Simulation summary

- BaCuAgSnS3Se in P1: HSE06 highest zone-centre vibration of the computed cell 361.7 cm⁻¹
- ordered Si0.5Ge0.5SSe in P2_1: r²SCAN+D3(BJ) highest zone-centre vibration of the computed cell 543.2 cm⁻¹, energy of mixing from SiSSe and GeSSe in the P21/c structure -0.150 meV/atom
- Hg4SeS2Te in Pm: SevenNet-l3i5+D3(BJ) (machine-learned potential) highest zone-centre vibration of the computed cell 287.1 cm⁻¹, energy of mixing from Hg4S3Te and Hg4Se3Te in the Amm2 structure -2.845 meV/atom
- TeOS in P2_1/m: rVV10 highest zone-centre vibration of the computed cell 559.3 cm⁻¹
- Li5AgIn2Al4Se12 in I-4: PBEsol highest zone-centre vibration of the computed cell 381.5 cm⁻¹, energy of mixing from Ag3InAl2Se6 and Li3InAl2Se6 in the I-4 structure -0.141 meV/atom, hole mass (harmonic mean over directions) 2.646 m_e
- YFAt2 in Cm: r²SCAN+D3(BJ) highest zone-centre vibration of the computed cell 274.7 cm⁻¹
- Ag3NiIn2 in Pm: PBEsol highest zone-centre vibration of the computed cell 190.8 cm⁻¹
- ordered Sn0.5Ge0.5C in Cmmm: BLYP highest zone-centre vibration of the computed cell 708.0 cm⁻¹
- ordered Al0.75Ga0.25P in Amm2: PBEsol highest zone-centre vibration of the computed cell 457.1 cm⁻¹, energy of mixing from AlP and GaP in the P42/mnm structure 3.327 meV/atom
- Ir2ZnAl in I4/mmm: SevenNet-l3i5 (machine-learned potential) highest zone-centre vibration of the computed cell 311.7 cm⁻¹
- ordered Rb0.5Na0.5AuSe0.5S0.5 in Amm2: r2SCAN highest zone-centre vibration of the computed cell 334.3 cm⁻¹
- Cs2KRbSe2 in P-4m2: PET-MAD-S 1.6+D3(BJ) (machine-learned potential) highest zone-centre vibration of the computed cell 108.7 cm⁻¹